r²SCAN predicts that CdPd2Pt (Cmmm) has a lattice constant a of 5.761 Å, a lattice constant b of 5.780 Å, a lattice constant c of 3.825 Å, a density of 13.57 g/cm³, a mean distance to the nearest neighbour of 2.796 Å and a mean distance from Cd to its 12 nearest neighbours of 2.826 Å.

r2SCAN+D3(BJ) gives LiN9Na2 (C2/m) a mean electronic relative permittivity of 2.480 and a long-wavelength refractive index (mean over directions) of 1.575.

BEEF-vdW predicts that RbSeTl (F-43m) has a hole mass (harmonic mean over directions) of 1.107 m_e, an elastic constant C11 of 26.55 GPa, an elastic constant C12 of 10.59 GPa and an elastic constant C44 of -3.03 GPa.

rVV10 predicts that SSe2 (C2) (+1% biaxial strain in the (010) plane, other dimensions held) (remark: doubtful: it relaxed to a cell whose proportions differ from the given one's by over 8%) has an energy relative to the unstrained cell of 1.296 meV/atom and a mean in-plane stress, positive in tension of 0.790 GPa.

MACE-MPA-0+D3(BJ) (machine-learned potential) predicts that ISeY (Pmmn) (-3% biaxial strain in the (001) plane) has a lowest optical phonon at the zone centre (negative if imaginary) of 38.64 cm⁻¹.

PBEsol predicts that GaTiZnZr (I-4m2) has a volume of 16.5 Å³/atom.

r2SCAN+SOC gives ScHfIr2 (Cmmm) (remark: doubtful: it includes the strain energy of another functional's geometry) a formation energy of -1.09 eV/atom.

PBEsol gives Al2GeTe (I-42d) (+1.5% shear strain between [100] and [001]) a calculated band gap of 0.95 eV.